r2SCAN predicts that W<sub>35</sub>C<sub>37</sub> [Amm2] has a density of 15.21 g/cm³, an energy above competing phases of 107 meV/atom, a cohesive energy of 7.85 eV/atom and a states at Fermi level of 0.10 per eV per atom.